Simulation summary

r²SCAN+rVV10 predicts that the reaction Br* + H* → HBr(g) (recombinative desorption) at facing atoms of two dimer rows (Si-Br and Ge-H) on otherwise clean Si(001)-2×1 (2.36 nm² supercell) (remark: a state with two lone dangling bonds may have a lower, spin-polarized form) has a zero-point correction to the reaction energy (to the separated products) of -0.08 eV.
transition-state theory on HSE06-D3(BJ)//r²SCAN+rVV10 predicts that the reaction Ga-O-H* + GaMe3 → Ga-O-GaMe2* + CH4 (next cycle's ligand exchange; following O-H* + GaMe3 → O-GaMe2* + CH4 and then O-GaMe2* + H2O → O-GaMe(OH)* + CH4 and then O-GaMe(OH)* + H2O → O-Ga(OH)2* + CH4; the grafted Ga is bonded to one O and one OH of the surface) on α-cristobalite SiO$_{2}$(101) surface with 4.9 single silanol groups/nm² (1.63 nm² supercell) (remark: r2SCAN+rVV10 missed its lab check on barriers; a higher saddle may lie on the way; a lower path may exist; the starting surface has a lower form) has a log10 of the rate constant of crossing the barrier in s⁻¹ (from the adsorbed state, 300 °C) of 4.9 and a log10 of the rate constant of crossing the barrier in s⁻¹ (from the adsorbed state, 400 °C) of 6.2.